Computed values

interface between Ni(001) and TiO₂(101) (rutile structure) / r2SCAN+rVV10 with HSE06 band edges / n-type Schottky barrier height 0.623 eV [lab value: Ni on TiO2 (rutile): Schottky barrier for electrons 1.1 eV (film, 298 K, effective barrier, thermally grown oxide on Ti, current-voltage)]
rhombohedral BaTiO₃(11-20) with an AlB2-type YSi₂(10-10) overlayer / r2SCAN+rVV10 with HSE06 band edges (remark: this method failed a lab check: a barrier's change between two metals on one substrate) / n-type Schottky barrier height 0.242 eV / p-type Schottky barrier height 3.42 eV
Os on AlSb(001) / r2SCAN with HSE06 band edges (remark: this method failed a lab check: a barrier's change between two contacts on one III–V crystal; this method failed a lab check: a barrier's change between two nitrides or other such compounds on Si or Ge) / n-type Schottky barrier height 0.821 eV / p-type Schottky barrier height 0.750 eV
Zn(0001) on ZrO2(110) (polar orthorhombic hafnia structure) / r2SCAN+rVV10 with HSE06 band edges / n-type Schottky barrier height 1.92 eV
cubic ZnS(110) with a Hf₂Ge(112) overlayer / r2SCAN+rVV10 with HSE06 band edges (remark: this method failed a lab check: a barrier's change between two metals on one substrate) / n-type Schottky barrier height 0.894 eV / p-type Schottky barrier height 2.51 eV
ZnCl₂(010) with a V₂B₃(010) overlayer / r2SCAN+rVV10 with HSE06 band edges (remark: this method failed a lab check: a barrier's change between two metals on one substrate) / n-type Schottky barrier height 1.47 eV / p-type Schottky barrier height 4.10 eV
LuVO₄(100) with a PtCoO₂(01-12) overlayer / r2SCAN+rVV10 with HSE06 band edges (remark: this method failed a lab check: a barrier's change between two metals on one substrate) / n-type Schottky barrier height 0.914 eV / p-type Schottky barrier height 3.51 eV
ZrB₂ on an InP(001) substrate / r2SCAN with HSE06 band edges (remark: this method failed a lab check: a barrier's change between two contacts on one III–V crystal; this method failed a lab check: a barrier's change between two nitrides or other such compounds on Si or Ge) / n-type Schottky barrier height 0.332 eV / p-type Schottky barrier height 1.00 eV
B₄C(010) with an Al(111) overlayer, coincidence cell 2 / r2SCAN+rVV10 with HSE06 band edges (remark: this method failed a lab check: a barrier's change between two metals on one substrate) / n-type Schottky barrier height 1.98 eV / p-type Schottky barrier height 1.81 eV
AgAlTe₂(103) with a TaC(100) overlayer / r2SCAN+rVV10 with HSE06 band edges (remark: this method failed a lab check: a barrier's change between two metals on one substrate) / n-type Schottky barrier height 1.32 eV / p-type Schottky barrier height 0.642 eV
amorphous NbYO4 on 4H-SiC / r2SCAN with hybrid band edges (remark: a learned potential made the glass; this method failed a lab check: barrier for electrons) / CBM of NbYO₄ relative to 4H-SiC -0.265 eV
monoclinic BiVO₄(010) with an YZn(100) overlayer / r2SCAN+rVV10 with HSE06 band edges (remark: this method failed a lab check: a barrier's change between two metals on one substrate) / n-type Schottky barrier height 0.256 eV / p-type Schottky barrier height 2.88 eV